DFT results

Formula	Space group	System	Functional	Remark	Result
Cd4S3Te	P3m1	Sb substituting for S (site 2 of 3), 1 in 12	r²SCAN+D3(BJ)	doubtful: the moment doesn't fit the electron count, so bands are partly filled on this k-mesh	net spin magnetisation per cell 0.546 Bohr magnetons; largest local magnetic moment (spin contribution) 0.094 Bohr magnetons
InGaSSe	P-6m2	P atom occupying a Se lattice site, 1 in 8	rVV10	doubtful: the moment doesn't fit the electron count, so bands are partly filled on this k-mesh	net spin magnetisation per cell 0.556 Bohr magnetons; largest local magnetic moment (spin contribution) 0.067 Bohr magnetons
InGa3Se3S	P3m1	Cd atom occupying a Ga lattice site (site 1 of 3), 16.7% Cd	PBE+D3(BJ)	doubtful	net spin magnetisation per cell 0.156 Bohr magnetons; largest local magnetic moment (spin contribution) 0.086 Bohr magnetons
HfSnSe4	P-3m1	Cl atom occupying a Se lattice site (next to 3 Hf), 1 in 16	PBE+D3(BJ)	doubtful	net spin magnetisation per cell 0.332 Bohr magnetons; largest local magnetic moment (spin contribution) 0.055 Bohr magnetons
cobalt disulphide (CoS2)	Pa-3	Se atom occupying a S lattice site, 6.25% Se	optB88-vdW	doubtful	net spin magnetisation per cell 6.649 Bohr magnetons
Co3Zn2O8	P63mc	neutral vacancy on the Co sublattice, 26-atom cell	PBEsol	-	net spin magnetisation per cell 9 Bohr magnetons; largest local magnetic moment (spin contribution) 0.985 Bohr magnetons
nickelous oxide (NiO)	R-3m	Au atom occupying a Ni lattice site, 1 in 14	PBE+U	-	net spin magnetisation per cell 1 Bohr magnetons; largest local magnetic moment (spin contribution) 1.605 Bohr magnetons
ZnFe2HfO6	R3	N atom occupying an O lattice site (site 2 of 2), 1 in 24	PBE	-	net spin magnetisation per cell 1 Bohr magnetons; largest local magnetic moment (spin contribution) 3.515 Bohr magnetons